Simulation summary

When a surface Al atom (bonded to 3 O, and to N of the adsorbate; 0.5 Å above the adsorbate-free surface's top heavy atom) beside the adsorbed product of the step Hf(NEtMe)4 → Hf(NEtMe)3* + NEtMe* on Al$_{2}$O$_{3}$(0001) (α phase, clean surface) (adsorbed at a surface density of 0.73 × 10¹⁴ per cm²) is calculated with r2SCAN on r2SCAN+rVV10 geometries (remark: the product may have lower forms), the net Bader charge of the aluminum atom in the ground state is 2.47 e and the net Bader charge of the core-ionized aluminum atom, core-hole charge included is 2.94 e.